ZrGaAl2 (I4/mmm) by PET-OMat-S (machine-learned potential) → formation energy from the elements -0.49 eV atom⁻¹
CuPdAg4 (C2/m, monoclinic) by DFT (PBEsol) → formation energy from the elements 0.01 eV atom⁻¹
MgSnN2 (I41/amd, tetragonal) by DFT (PBEsol) → formation energy from the elements -0.37 eV atom⁻¹
LiSr2BiO (P4/mmm) by PBEsol+D3(BJ) → formation energy from the elements -1.82 eV atom⁻¹
PtCuAgSb (F-43m) by AM05 → formation energy from the elements -0.04 eV atom⁻¹
Zr3TiN4O2 (Amm2, orthorhombic) by DFT (PBEsol) (remark: doubtful: it relaxed to a cell whose proportions differ from the given one's by over 8%) → formation energy from the elements -2.13 eV atom⁻¹
InSc2Zr (P4/mmm, tetragonal) by r2SCAN+SOC (remark: doubtful: it includes the strain energy of another functional's geometry) → formation energy from the elements -0.31 eV atom⁻¹
Nb2WB6 (R-3m, rhombohedral) by PET-MAD-S 1.6 (machine-learned potential) → formation energy from the elements -0.55 eV atom⁻¹